r²SCAN ΔSCF on r²SCAN+rVV10 geometries predicts that a surface Ge atom (bonded to 3 Ge, and to N of the adsorbate; 0.7 Å below the adsorbate-free surface's top heavy atom; one of 2 alike) beside the adsorbed product of the step N2H4 → NHNH2* + H* (N2H4 dissociates at a bond to H) on clean (100) surface of germanium with p(2×2) ordering of buckled dimers (0.78 nm⁻² coverage) (remark: a 3p hole stands in for the 3d one; the product may have lower forms) has an E_B(Ge 3d5/2) (adsorbate-free surface E_vac = 0, calibrated to one experimental line) of 34.22 eV, a Ge 3d5/2 CLS relative to the substrate component of 0.42 eV, an initial-state Ge 3d5/2 chemical shift referenced to the substrate signal of 0.27 eV and a core-hole screening contribution to the Ge 3d5/2 BE shift relative to the substrate signal of 0.15 eV.